KPdH in Cmcm, (100) face, 10.9 Å film; DFT-LDA; IP 3.41 eV
Hf2ZrS4Se2 in C2, sheet, 2 layers; r2SCAN meta-GGA; IP 6.38 eV
KGdTe4 in P4/nbm, (100) face, 10.1 Å film; r2SCAN meta-GGA; IP 4.98 eV
TlCuSe in P4/nmm, two-dimensional crystal, 1 layer; rev-vdW-DF2; IP 3.48 eV
BiSbTe3 in Pmn21, two-dimensional crystal, 1 layer; HISS; IP 5.52 eV
Bi2Sb2Te3Se3, two-dimensional crystal; WC; IP 5.30 eV
SnS2 in R-3m, sheet, 1 layer; HSE12s; IP 7.49 eV; vs observed: SnS2 (P-3m1): ionisation energy 6.54 eV
W3Mo2S10 in Cm, two-dimensional crystal, 2 layers; DFT-LDA (remark: doubtful); IP 5.43 eV
Th2S2SeH2, Ce_Th defect in a sheet, 25% Ce; HISS (remark: doubtful); IP 8.31 eV
CsKSiH6 in F-43m, (110) surface, 11.4 Å film; GGA-PBEsol; IP 4.31 eV
In3Al2P5 in Cm, (010) face, 4.0 Å film; r2SCAN meta-GGA; IP 5.89 eV
Cd4HgS4Se in R3m, (11-20) face, 4.2 Å film; HISS+SOC; IP 6.68 eV
K2MgGeS4 in I-42m, (100) face, 11.4 Å film; WC; IP 6.08 eV
KBr3 in P-1, (001) surface, 7.0 Å film; HSE06 hybrid DFT; IP 6.87 eV
bowieite (Rh2S3), (010) face, 6.0 Å film; HSE06 hybrid DFT; IP 5.80 eV
SnSi3 in Pmmn, (100) face, 12.1 Å film, hydrogen-capped; MS-B86bl; IP 4.75 eV